DFT results

## α-cristobalite SiO2(101) with 4.9 single silanols per nm², band of the Si-O stretch of OH bonded to Si (mixed with the motion of the slab's own bonds; the higher in wavenumber of 2 such; 2 modes per cell) at the reacting site before the step O-HfCl3* + HCOOH → O-HfCl2(O2CH)* + HCl (earlier: HfCl4 binds at O-H and loses Cl as HCl), 1.6 nm² cell
rev-vdW-DF2 results
remark: not checked against measurements
IR intensity per cell with the field normal to the surface: 2.8 km/mol